crystal  symmetry  method  result
YMgGaS4  Imma  r2SCAN  electron Frohlich coupling 0.798; electron polaron binding 35 meV; electron polaron mass 0.26 m_e; hole Frohlich coupling 1.74; hole polaron binding 78 meV; mean longitudinal polar phonon 44 meV
tantalum(IV) chloride  C2/m, no. 12  r²SCAN+rVV10 and r²SCAN  electron Frohlich coupling 3.06; electron polaron binding 82 meV; electron polaron mass 5.0 m_e; hole Frohlich coupling 10.0; mean longitudinal polar phonon 25 meV
barium sulphate  Cmcm, no. 63  r2SCAN  electron Frohlich coupling 3.74; electron polaron binding 152 meV; electron polaron mass 1.2 m_e; mean longitudinal polar phonon 38 meV
NaNbS₂  P6₃/mmc, no. 194  r2SCAN  electron Frohlich coupling 0.248; electron polaron binding 6.9 meV; electron polaron mass 0.64 m_e; hole Frohlich coupling 0.257; hole polaron binding 7.2 meV; hole polaron mass 0.67 m_e
lithium aluminum nitride  Ia-3, no. 206  r2SCAN  electron Frohlich coupling 0.991; electron polaron binding 93 meV; electron polaron mass 0.49 m_e; mean longitudinal polar phonon 93 meV
BaIn₂Te₄  Cccm, no. 66  r²SCAN+rVV10 and r²SCAN  electron Frohlich coupling 0.668; electron polaron binding 12 meV; electron polaron mass 0.31 m_e; mean longitudinal polar phonon 18 meV
Ca₂NbO₃N  Cmc2₁, no. 36  r2SCAN  electron Frohlich coupling 1.99; electron polaron binding 159 meV; electron polaron mass 1.2 m_e; mean longitudinal polar phonon 78 meV
Pm2O3  P-3m1  r2SCAN  electron Frohlich coupling 2.34; electron polaron binding 153 meV; electron polaron mass 1.2 m_e; hole Frohlich coupling 3.13; hole polaron binding 207 meV; hole polaron mass 2.7 m_e
LaGaSe₂  Pm, no. 6  r²SCAN+rVV10 and r²SCAN  electron Frohlich coupling 0.644; electron polaron binding 15 meV; electron polaron mass 0.54 m_e; hole Frohlich coupling 0.575; hole polaron binding 14 meV; hole polaron mass 0.43 m_e
Ca₂ZnPN  P2₁/m, no. 11  r2SCAN  electron Frohlich coupling 1.23; electron polaron binding 59 meV; electron polaron mass 1.1 m_e; hole Frohlich coupling 0.922; hole polaron binding 44 meV; hole polaron mass 0.42 m_e
Sr₂LaGaO₅  Fmmm, no. 69  r2SCAN  electron Frohlich coupling 5.73; hole Frohlich coupling 5.03; hole polaron binding 263 meV; mean longitudinal polar phonon 49 meV
Lu5Y3O12  I212121  r2SCAN  electron Frohlich coupling 1.78; electron polaron binding 129 meV; electron polaron mass 0.68 m_e; hole Frohlich coupling 5.41; hole polaron binding 416 meV; mean longitudinal polar phonon 71 meV